## a free film of anatase (I41/amd) TiO2, with water at a chemical potential of -1.0 eV from a free molecule's energy at 0 K, from bulk and surface energies alone
r²SCAN+rVV10 results
remark: this method missed its lab check; probably wrong, as the bulk phases come out in the wrong order
thickness above which it is more stable than the rutile (P42/mnm) phase (at that phase's density): 7.6 nm